{"formula": "MgIrZn₂", "sg": "No. 139", "xc": "r2SCAN", "shear modulus [GPa]": 53.7, "Young's modulus [GPa]": 143, "Poisson ratio": 0.33, "density [g/cm³]": 10.1, "hydrostatic bulk modulus [GPa]": 137, "universal anisotropy index": 2.2}
{"formula": "NaAgMgBr₄", "sg": "No. 74", "xc": "r2SCAN+rVV10", "nearest neighbours (Mg–Br) [Å]": 2.62, "nearest neighbours (Ag–Br) [Å]": 2.66, "nearest neighbours (Na–Br) [Å]": 2.84}
{"formula": "BaLa₂Ga₆", "sg": "No. 191", "xc": "r2SCAN", "electrons per atom (filled shells, Ba 5p)": 5.9, "band centre from the Fermi level (filled shells, Ba 5p) [eV]": -13.19, "electrons per atom (filled shells, La 5d)": 1.9, "band centre from the Fermi level (filled shells, La 5d) [eV]": -1.66, "electrons per atom (filled shells, La 4f)": 0.1, "band centre from the Fermi level (filled shells, La 4f) [eV]": -1.38}
{"formula": "EuIr₂P₂", "sg": "No. 154", "xc": "r2SCAN", "electron mass (in the ab plane) [m_e]": 1.6, "electron mass (along c) [m_e]": 0.63}